r2SCAN run on NPtZr3 in Cmcm finished: ΔH_f = -1.4 eV per atom
PET-OMat-S+D3(BJ) (machine-learned potential) run on Bi2In2Sb2Se9 in C2/m finished: ΔH_f = -0.4 eV per atom
r2SCAN run on F2O4Pb2Se in C2/c finished: ΔH_f = -1.6 eV per atom
r2SCAN run on AgAuBaGe2 in I-4m2 finished: ΔH_f = -0.4 eV per atom